Computed values

Task: estimate the r²SCAN+rVV10 result for the reaction TiCl4 → TiCl3* + Cl* (dissociative adsorption) on MgO(100) clean surface (1.41 nm² cell) (remark: the saddle covers only part of the step).
Answer: R(Ti-O) in the transition-state geometry, new bond 1.94 Å, R(Cl-Mg) in the transition-state geometry, new bond 3.18 Å, transition-state interatomic distance of the Ti–Cl bond broken in the reaction 2.27 Å and lower bound on the imaginary mode frequency at the first-order saddle point 53 cm⁻¹